DFT results

1. Ag$_{0.5}$Cu$_{0.5}$CrSe$_2$ (R3m), random solid solution: r²SCAN alloy mixing energy E$_{mix}$ 18.6 meV per atom, ΔH$_{mix}$/[x(1 − x)] 0.297 eV per shared site, total spin moment per atom 0.00 μ_B/atom, theoretical density 6.09 g/cm3, excess volume relative to Vegard's law 0.1 %